trigonal Be3Cd3S5Se (space group P3m1), neutral S-site vacancy (site 3 of 5), 36-atom cell by HSE06 => calculated occupied-unoccupied gap 1.099 eV
stannite copper cadmium germanium selenide, As on the Se site, 25% As by PBEsol => calculated occupied-unoccupied gap 0.000 eV
As2Te3 (space group C2/m), I substituting for Te (site 2 of 3), 1 in 18 by LDA => calculated occupied-unoccupied gap 0.000 eV
SnGe3 (space group P63mc) by HSE06 (remark: doubtful: the step to a band edge, which was taken from another method's bands, may not hold here) => calculated occupied-unoccupied gap 0.000 eV
monoclinic Al7P2As2Sb3 (space group Cm), Se on the As site (site 1 of 2), 1 in 6 by HSE06 (remark: doubtful: the step to a band edge, which was taken from another method's bands, may not hold here) => calculated occupied-unoccupied gap 0.000 eV
Mg3Sb2 (space group P-3m1), In substituting for Mg (7-fold site), 1 in 18 by PBE+D3 => calculated occupied-unoccupied gap 0.000 eV
ZrWN2 (space group P3) by r2SCAN => calculated occupied-unoccupied gap 0.000 eV
trigonal Sn5SiGe6 (space group P31m), As on the Ge site (site 1 of 3), 1 in 18 by PBE => calculated occupied-unoccupied gap 0.000 eV
monoclinic Ge2Si (space group Pm), neutral Si-site vacancy (site 4 of 4), 24-atom cell by HSE03 (remark: doubtful: the moment doesn't fit the electron count, so bands are partly filled on this k-mesh) => calculated occupied-unoccupied gap 0.000 eV, net μ_spin per cell 0.731 Bohr magnetons, max. atomic spin moment ms 0.081 Bohr magnetons
CdZn2O3 (space group P63mc), neutral Cd interstitial, 36-atom cell by PBE => calculated occupied-unoccupied gap 0.000 eV
wurtzite CdO (space group P63mc), Ag substituting for Cd, under -1% of biaxial strain in the (0001) plane, 12.5% Ag by r2SCAN0 (remark: doubtful: the step to a band edge, which was taken from another method's bands, may not hold here) => calculated occupied-unoccupied gap 0.000 eV
hexagonal lithium niobite (LiNbO2) (space group P6_3/mmc), neutral Nb-site vacancy, 32-atom cell by HSE03 (remark: doubtful: the step to a band edge, which was taken from another method's bands, may not hold here) => calculated occupied-unoccupied gap 0.000 eV